Calculated properties

compound & system & theory & remark & mean length of the stretching bonds [Å] & Cartesian force constant between the bond's two atoms (along the bond) [eV/Å²] & share of the named motion in the band [%] \\
\hline
α-cristobalite SiO2(101) with 4.9 single silanols per nm² & band of the O-C stretch of CH2 bonded to C and O (mixed with the bend of OH bonded to Si; the higher in wavenumber of 2 such; one mode per cell) at the reacting site after the step O-HfCl3* + glycol → O-HfCl2(OCH2CH2OH)* + HCl (earlier: HfCl4 binds at O-H and loses Cl as HCl), 1.6 nm² cell & r2SCAN+rVV10 & the product may have lower forms & 1.415 & 19.8 & 28 \\